At the r2SCAN level, In₂CO (R3̄m) ((0001) plane strained biaxially by +1.6%, remaining dimensions unchanged) shows a mean distance to the nearest neighbour of 2.260 Å, a shortest distance from In to its first shell of neighbours of 2.188 Å and a longest distance from In to its first shell of neighbours of 2.528 Å.
According to r2SCAN, Ti₃Ga₄ (Immm) (uniaxial strain ∥ [100]: +2%, transverse dimensions constant) has a mean distance to the nearest neighbour of 2.561 Å, a shortest distance from Ga to its first shell of neighbours of 2.407 Å and a longest distance from Ga to its first shell of neighbours of 3.132 Å.
According to HSE06+D3, TiPt₂S₃Se₃ (P3m1) ((0001) plane strained biaxially by +1.6%, remaining dimensions unchanged) has a mean distance to the nearest neighbour of 2.448 Å, a shortest distance from Pt to its first shell of neighbours of 2.406 Å and a longest distance from Pt to its first shell of neighbours of 2.469 Å.
At the r2SCAN level, Hg₄PbTe₅ (R3̄m) (cell parameters taken from Cd₄PbTe₅) shows a mean distance to the nearest neighbour of 3.055 Å and a mean distance from the Hg site to its 6 nearest neighbours of 3.060 Å.
At the r2SCAN level, inverse perovskite La₃InN ((001) plane strained biaxially by +4.5%, remaining dimensions unchanged) shows a mean distance to the nearest neighbour of 2.845 Å, a shortest distance from La to its first shell of neighbours of 2.569 Å and a longest distance from La to its first shell of neighbours of 2.685 Å.
According to PBEsol, silicon dioxide (P2₁/c) ((001) plane strained biaxially by -3%, remaining dimensions unchanged) has a mean distance to the nearest neighbour of 1.613 Å, a shortest distance from Si to its first shell of neighbours of 1.605 Å and a longest distance from Si to its first shell of neighbours of 1.628 Å.
At the r2SCAN level, hcp hafnium (remark: doubtful) shows a mean distance to the nearest neighbour of 3.119 Å and a mean distance from the Hf site to its 12 nearest neighbours of 3.157 Å.
At the r2SCAN+rVV10 level, Si₂Se₃ (P3̄1m) (cell parameters taken from Si₂Te₃) shows a mean distance to the nearest neighbour of 2.406 Å and a mean distance from the Se site to its 3 nearest neighbours of 2.631 Å.
According to r2SCAN, VW₈ (I4/mmm) (under +3.6% shear between [100] and [001]) has a mean distance to the nearest neighbour of 2.685 Å, a shortest distance from V to its first shell of neighbours of 2.681 Å and a longest distance from V to its first shell of neighbours of 2.749 Å.
At the PBEsol level, MnCu₂Zn (P4/mmm) ((001) plane strained biaxially by -1.5%, remaining dimensions unchanged) shows a mean distance to the nearest neighbour of 2.528 Å, a shortest distance from Mn to its first shell of neighbours of 2.529 Å and a longest distance from Mn to its first shell of neighbours of 2.610 Å.
According to r2SCAN, bismuth nickelate (R3c) (uniaxial strain ∥ [0001]: +2%, transverse dimensions constant) has a mean distance to the nearest neighbour of 2.021 Å, a shortest distance from Ni to its first shell of neighbours of 1.943 Å and a longest distance from Ni to its first shell of neighbours of 1.974 Å.
At the r2SCAN level, rock-salt niobium monocarbide (under +1.12% shear between [110] and [001]) shows a mean distance to the nearest neighbour of 2.241 Å, a shortest distance from C to its first shell of neighbours of 2.241 Å and a longest distance from C to its first shell of neighbours of 2.241 Å.